First-principles data

When Ti2PtN in R-3m is calculated with DFT-r2SCAN, the D_calc is 9.994 g/cm^3, the average nearest-neighbor distance is 2.244 angstrom, the unit-cell parameter a is 2.953 angstrom, the c is 20.12 angstrom and the average Pt-site bond length (12 nearest neighbors) is 2.861 angstrom.
We ran DFT-PBEsol on Li2SiF6 in P-31m and found that its static dielectric constant ε_0 is 7.7.
When CuSr2 in No. 225 is calculated with DFT-HSE06, the calculated energy band gap is 0.00 eV.
We ran DFT-r2SCAN on MnNi3Ga2 in P-3m1 and found that its unit-cell parameter a is 4.069 angstrom, its c is 5.028 angstrom, its D_calc is 8.533 g/cm^3, its average nearest-neighbor distance is 2.455 angstrom, its minimum first-shell distance around Ni is 2.425 angstrom and its d_max from Ni to its first coordination shell is 3.037 angstrom.
When AlRh in No. 123 is calculated with MACE-MPA-0 (machine-learned potential), the mean atomic volume is 13.5 Å³/atom.
We ran PBEsol+DMFT on ZnNiNa2O4 in No. 10 ([100] axis strained by +2.4%, remaining dimensions unchanged) and found that its largest local d moment surviving at long times in the paramagnet is 0.243 μB, its largest instantaneous d-shell magnetic moment is 1.214 μB and its quasiparticle mass enhancement is 1.204.
When GaCo3Mg2 in No. 166 (biaxially strained by +2% in the (0001) plane, cell otherwise fixed) is calculated with PBEsol+DMFT, the largest local d moment surviving at long times in the paramagnet is 0.776 μB, the largest instantaneous d-shell magnetic moment is 1.530 μB and the quasiparticle mass enhancement is 2.530.
When AgAu3 in No. 25 (under 4.5 GPa pressure) is calculated with DFT-r2SCAN, the unit-cell parameter a is 2.880 angstrom, the b-axis lattice constant is 4.760 angstrom, the c is 4.954 angstrom, the D_calc is 17.08 g/cm^3, the average nearest-neighbor distance is 2.862 angstrom and the minimum first-shell distance around Au is 2.859 angstrom.
When Bi4Mg5Ca in No. 164 is calculated with DFT-PBEsol (remark: without LO-TO splitting), the maximum zone-center phonon frequency (no LO-TO splitting) is 233 cm⁻¹.
When MgAgKS2 in No. 13 is calculated with DFT-PBEsol, the Voigt–Reuss–Hill shear modulus is 7.80 GPa, the Young's modulus E in the Hill approximation is 20.73 GPa, the VRH Poisson's ratio is 0.330, the longitudinal acoustic velocity (polycrystalline average) is 3.105 km/s and the polycrystalline transverse sound velocity is 1.566 km/s.
We ran HSE12s on L12 Al3Ti (+1% uniaxial deformation along [110]) and found that its D(E) averaged from about 0.2 eV below to about 0.2 eV above E_F is 0.499 states/eV per atom, its mean carrier speed at the Fermi energy is 5.809 10⁵ m/s, its strain-induced change in total energy is 0.836 meV/atom and its uniaxial tensile stress (negative in compression) is 1.804 GPa.
We ran rVV10 on SeO2 in P42/mbc (-3% biaxial strain in the (001) plane) and found that its strain-induced change in total energy is 5.913 meV/atom and its ⟨σ_∥⟩ (tension positive) is -2.290 GPa.
We ran DFT-HSE06 on Pd2Hf in No. 191 and found that its wavenumber of the lowest-lying optical phonon at the Brillouin zone centre (negative if imaginary) is -68.07 cm⁻¹.
When In2SiBi2 in No. 12 is calculated with BLYP (remark: doubtful: it includes the strain energy of another functional's geometry), the enthalpy of formation is 0.37 eV atom⁻¹.
We ran DFT-r2SCAN on CuNiY2 in No. 38 and found that its enthalpy of formation is -0.33 eV atom⁻¹.
When BaZrSiO5 in C2/c is calculated with vdW-DF, the conduction-band effective mass is 1.13 m₀.
When ZnPbRb2F6 in No. 225 (under 2.5 GPa pressure) is calculated with DFT-r2SCAN (remark: without LO-TO splitting), the maximum zone-center phonon frequency (no LO-TO splitting) is 518 cm⁻¹.
When ordered In0.5Ga0.5As0.75Sb0.25 in No. 38 is calculated with DFT-PBEsol, the wavenumber of the lowest-lying optical phonon at the Brillouin zone centre (negative if imaginary) is 32.30 cm⁻¹.
We ran MACE-MPA-0 (machine-learned potential) on Zr3Te in P4/mmm (remark: without LO-TO splitting) and found that its maximum zone-center phonon frequency (no LO-TO splitting) is 177 cm⁻¹.
We ran rMS-RPBEl on ordered Sn0.25Si0.75 in No. 51 ([001] axis strained by -3%, remaining dimensions unchanged) and found that its D(E) averaged from about 0.2 eV below to about 0.2 eV above E_F is 0.099 states/eV per atom, its strain-induced change in total energy is 8.309 meV/atom and its uniaxial tensile stress (negative in compression) is -3.819 GPa.
We ran DFT-PBEsol on FeNa2O2 in No. 164 (remark: not the ground state; without LO-TO splitting) and found that its maximum zone-center phonon frequency (no LO-TO splitting) is 455 cm⁻¹.
We ran PET-OMat-S (machine-learned potential) on Ru2BaSb2 in No. 139 and found that its mean atomic volume is 25.2 Å³/atom.
We ran r2SCAN+D3(BJ) on Ag2HgSnS4 in I-42m and found that its mean atomic volume is 24.3 Å³/atom.
We ran DFT-PBEsol on TiNbN in No. 157 and found that its enthalpy of formation is -1.28 eV atom⁻¹.